Calculated properties

r2SCAN + SOC gives Ba3Fe2IrO9 [P63mc] an orbital magnetic moment of iridium with spins along c of 0.002 μ_B and an orbital moment of Ir for a-axis magnetisation of -0.008 μ_B. r2SCAN + SOC predicts that V4CrCo [P4/mmm] has an orbital magnetic moment of chromium with spins along c of -0.003 μ_B. r2SCAN + SOC predicts that CuCoOS [No. 11] has a Cu orbital moment for magnetization along [0.43 0 1] of 0.059 μ_B, a Co orbital moment for magnetization along [0.43 0 1] of 0.094 μ_B, an O orbital moment for magnetization along [0.43 0 1] of -0.002 μ_B and a S orbital moment for magnetization along [0.43 0 1] of 0.002 μ_B. r2SCAN + SOC predicts that FeCo2 [No. 12] has a Fe orbital moment for magnetization along [−0.32 0 1] of 0.052 μ_B and an orbital magnetic moment of iron with spins along the b axis of 0.052 μ_B. r2SCAN + SOC predicts that FeCoAs [No. 189] has an orbital magnetic moment of iron with spins along c of 0.050 μ_B and an orbital moment of Fe for a-axis magnetisation of 0.055 μ_B. r2SCAN + SOC predicts that Li2GdYF8 [No. 82] has an orbital magnetic moment of gadolinium with spins along c of 0.014 μ_B and an orbital moment of Gd for a-axis magnetisation of 0.014 μ_B. r2SCAN + SOC predicts that NbMnRuAl [No. 216] has an orbital magnetic moment of manganese with spins along c of 0.013 μ_B and an orbital moment of Mn for a-axis magnetisation of 0.017 μ_B. r2SCAN + SOC predicts that Mo4Mn3 [No. 191] has an orbital magnetic moment of manganese with spins along c of 0.012 μ_B and an orbital moment of Mn for a-axis magnetisation of 0.014 μ_B. r2SCAN + SOC gives FeAu3O6 [No. 12] a Fe orbital moment for magnetization along [203] of 0.034 μ_B and an orbital magnetic moment of iron with spins along the b axis of 0.031 μ_B. r2SCAN + SOC predicts that CrNi2Pt9 [No. 123] has an orbital magnetic moment of nickel with spins along c of 0.017 μ_B, a Cr orbital moment for magnetization along [110] of 0.108 μ_B and a Ni orbital moment for magnetization along [110] of 0.014 μ_B. r2SCAN + SOC predicts that Sc2FePtC [No. 123] has an orbital magnetic moment of iron with spins along c of 0.018 μ_B, an orbital moment of Fe for a-axis magnetisation of 0.011 μ_B and an orbital moment of Pt for a-axis magnetisation of 0.022 μ_B. r2SCAN + SOC predicts that EuMg(CO3)2 [R-3] has an orbital magnetic moment of europium with spins along c of -0.007 μ_B and an orbital moment of Eu for a-axis magnetisation of -0.005 μ_B. r2SCAN + SOC predicts that FeNi12Cu3 [No. 123] has an orbital magnetic moment of iron with spins along c of 0.052 μ_B and an orbital moment of Fe for a-axis magnetisation of 0.050 μ_B. r2SCAN + SOC predicts that RhPd2Pt2 [No. 12] has a Rh orbital moment for magnetization along [2 0 −3] of 0.064 μ_B, a Pd orbital moment for magnetization along [2 0 −3] of 0.010 μ_B, a Pt orbital moment for magnetization along [2 0 −3] of 0.132 μ_B, a Rh orbital moment for magnetization along [0.71 0 1] of 0.071 μ_B, a Pd orbital moment for magnetization along [0.71 0 1] of 0.020 μ_B and a Pt orbital moment for magnetization along [0.71 0 1] of 0.112 μ_B. r2SCAN + SOC gives MgFeSn4 [No. 140] an orbital magnetic moment of iron with spins along c of 0.094 μ_B and an orbital moment of Fe for a-axis magnetisation of 0.091 μ_B. r2SCAN + SOC gives SrMnFeP2 [No. 119] an orbital magnetic moment of strontium with spins along c of -0.003 μ_B, an orbital magnetic moment of manganese with spins along c of 0.009 μ_B, an orbital magnetic moment of iron with spins along c of 0.044 μ_B, an orbital moment of Sr for a-axis magnetisation of -0.002 μ_B and an orbital moment of Mn for a-axis magnetisation of 0.011 μ_B. r2SCAN + SOC gives Cr3Se8 [R-3] an orbital magnetic moment of chromium with spins along c of -0.008 μ_B and an orbital moment of Cr for a-axis magnetisation of -0.003 μ_B. r2SCAN + SOC gives CrPd9Cu2 [No. 123] an orbital magnetic moment of chromium with spins along c of 0.011 μ_B and an orbital moment of Cr for a-axis magnetisation of 0.024 μ_B. r2SCAN + SOC gives La2CoCuN [No. 123] an orbital magnetic moment of lanthanum with spins along c of -0.007 μ_B. r2SCAN + SOC gives MnCoNi2 [P4/mmm] an orbital magnetic moment of manganese with spins along c of 0.013 μ_B and an orbital moment of Mn for a-axis magnetisation of 0.013 μ_B. r2SCAN + SOC predicts that Hf4CoGa [No. 124] has an orbital magnetic moment of cobalt with spins along c of 0.015 μ_B and an orbital moment of Co for a-axis magnetisation of 0.015 μ_B. r2SCAN + SOC gives Rb4FeS4 [No. 137] an orbital magnetic moment of iron with spins along c of 0.023 μ_B, an orbital magnetic moment of sulfur with spins along c of 0.004 μ_B and an orbital moment of Fe for a-axis magnetisation of 0.036 μ_B. r2SCAN + SOC gives Tl2Cr3S6 [No. 12] an orbital magnetic moment of thallium with spins along the b axis of 0.004 μ_B. r2SCAN + SOC predicts that NbCr3Ga2C2 [No. 156] has an orbital magnetic moment of niobium with spins along c of -0.007 μ_B and an orbital moment of Nb for a-axis magnetisation of -0.011 μ_B. r2SCAN + SOC gives NiIr4 [No. 87] an orbital magnetic moment of nickel with spins along c of -0.005 μ_B, an orbital magnetic moment of iridium with spins along c of 0.024 μ_B, an orbital moment of Ni for a-axis magnetisation of 0.013 μ_B and an orbital moment of Ir for a-axis magnetisation of 0.029 μ_B. r2SCAN + SOC gives BaLa2MnS5 [No. 140] an orbital magnetic moment of manganese with spins along c of 0.006 μ_B and an orbital moment of Mn for a-axis magnetisation of 0.007 μ_B. r2SCAN + SOC predicts that MgAlCrS4 [No. 74] has an orbital magnetic moment of chromium with spins along the b axis of -0.016 μ_B and an orbital magnetic moment of chromium with spins along c of -0.017 μ_B. r2SCAN + SOC gives V7Fe [No. 139] an orbital magnetic moment of iron with spins along c of 0.027 μ_B and an orbital moment of Fe for a-axis magnetisation of 0.026 μ_B. r2SCAN + SOC predicts that Zr2Cr3Si [No. 63] has an orbital magnetic moment of zirconium with spins along c of -0.010 μ_B. r2SCAN + SOC predicts that NiAs-type titanium monoselenide has an orbital moment of Ti for a-axis magnetisation of -0.012 μ_B. r2SCAN + SOC predicts that Ni3Ir2 [No. 166] has an orbital magnetic moment of iridium with spins along c of 0.014 μ_B and an orbital moment of Ir for a-axis magnetisation of 0.093 μ_B. r2SCAN + SOC predicts that Sc2ZrFe9 [No. 166] has an orbital magnetic moment of zirconium with spins along c of -0.024 μ_B and an orbital moment of Zr for a-axis magnetisation of -0.020 μ_B.